Simulation summary

r2SCAN ΔSCF on r2SCAN+rVV10 geometries predicts that a surface Mo atom (bonded to 10 Mo, and to 2 Si of the adsorbate; level with the adsorbate-free surface's top heavy atom) beside reacted Si2Cl6 (split into 2 × ClSi (on Mo) and 4 × Cl (on Mo)) on pristine Mo(110) (adsorbed at a surface density of 0.89 × 10¹⁴ per cm²) (remark: its lab check passed, but had no case like this; other products may be lower) has a Mo 3d5/2 core-level binding energy (CLBE, Fermi-level reference, aligned to one measured peak) of 227.61 eV, an E$_B$(Mo 3d5/2) − E$_B$(substrate Mo 3d5/2) of -0.28 eV, an initial-state component of the Mo 3d5/2 binding energy shift with respect to the substrate line of -0.33 eV and a final-state relaxation term in BE(Mo 3d5/2) − BE(substrate Mo 3d5/2) of 0.05 eV.